Computed values

r2SCAN run on Gd3AlO6 in Cmc2_1, sodium in an interstitial position finished: lattice volume expansion due to a single sodium interstitial = 12.8 Å³, change in total magnetic moment of the cell on adding one Na atom = -0.72 μB
r2SCAN+rVV10 run on Ba2Zn2P3 in C2/m, sodium in an interstitial position finished: lattice volume expansion due to a single sodium interstitial = 10.1 Å³, change in total magnetic moment of the cell on adding one Na atom = 0.00 μB
r2SCAN+rVV10 run on MgHgZn2Se4 in I-42m, sodium in an interstitial position finished: lattice volume expansion due to a single sodium interstitial = 21.0 Å³, change in total magnetic moment of the cell on adding one Na atom = 0.00 μB
r2SCAN run on c-Zr3N4 in I-43d, interstitial Na finished: lattice volume expansion due to a single sodium interstitial = 33.9 Å³, change in total magnetic moment of the cell on adding one Na atom = 0.00 μB